DFT results

| Crystal | Symmetry | System | Theory | Remark | Result | experimental value |
|---|---|---|---|---|---|---|
| In2ZnRh2(100) slab | P4/mbm, no. 127 | 6.5-Å-thick slab | r2SCAN+SOC | doubtful: it includes the strain energy of another functional's geometry | specific surface energy 1.78 J m-2 | - |
| NbTi5(010) slab | Amm2, no. 38 | 9.8-Å-thick slab | r2SCAN | - | density of electronic states g(E) within roughly 0.2 eV on either side of the Fermi level 1.266 states/eV per atom | - |
| Al4CoIr2(0001) slab | R-3m, no. 166 | 6.6-Å-thick slab | SevenNet-l3i5 (machine-learned potential) | - | specific surface energy 1.25 J m-2 | - |
| Al2Cu2TeSeS2 | P1, no. 1 | - | PET-MAD-S 1.6+D3(BJ) (machine-learned potential) | - | bulk elastic modulus 72 GPa | - |
| Bi2Ni4Zr3Sb2 | Fmm2, no. 42 | vanadium-for-Zr substitution (site 2 of 2), substitution level 1/9 | PBEsol | - | substitution energy E_sub 2.29 eV | - |
| Cd2RbCsOSe2 | P-1, no. 2 | - | HSE06 | - | mean Rb–neighbor distance (2 nearest neighbors) 2.942 Å | - |
| ZrS3 | P2_1/m, no. 11 | - | r2SCAN+D3(BJ)-ATM | - | calculated min. direct gap 1.548 eV | smallest direct gap = 2.57 eV (ZrSe3 type, single crystal, E perpendicular to b, optical absorption) |
| wurtzite-derived ZnSiN2 | - | point defect Ru_{Zn}, 12.5% Ru doping | PBEsol | - | total magnetic moment per cell 2 Bohr magnetons; largest single-site spin moment (m_max) 1.092 Bohr magnetons | - |
| Ca2Pd3Sn2 | R3m | neutral Sn vacancy (11-fold site), 28-atom cell, from the pure elements | r2SCAN | doubtful: it includes the strain energy of another functional's geometry | formation enthalpy 1.35 eV | - |
| TaS4 | C2/c, no. 15 | - | DD-RSH-CAM+SOC | - | calculated largest spacing between adjacent energy levels near the Fermi level 1.471 eV; calculated highest occupied to lowest unoccupied eigenvalue gap 1.471 eV | - |
| Al2In3As4Sb | Imm2, no. 44 | - | PBEsol | - | min. optical phonon freq. at Γ (imag. as negative) 38.82 1/cm | - |
| NbCoTe2 | P3m1 | sheet, 2 layers | HSE03 | doubtful: the run may have ended in a false, metastable or unconverged electronic or spin state | calculated band gap 0.20 eV | - |
| two-layer pseudowollastonite (CaSiO3) | C2/c, no. 15 | - | evGW0@r2SCAN | - | calculated largest spacing between adjacent energy levels near the Fermi level 7.605 eV; calculated highest occupied to lowest unoccupied eigenvalue gap 7.605 eV | - |
| Al4Pt2WTi | Pmm2, no. 25 | neutral point defect Va_{Al} (site 2 of 4), cell size N_atoms = 32 | HSE06 | - | density of electronic states g(E) within roughly 0.4 eV on either side of the Fermi level 0.415 states/eV per atom | - |
| AlCrF6 | R-3, no. 148 | - | SevenNet-0 (machine-learned potential) | - | min. optical phonon freq. at Γ (imag. as negative) 105.5 1/cm | - |
| PtNi3 | I4/mmm | - | optB88-vdW | - | total magnetic moment per atom 0.56 Bohr magnetons per atom | Ni0.75Pt0.25 (alloy): saturation moment per atom = 0.44 μB |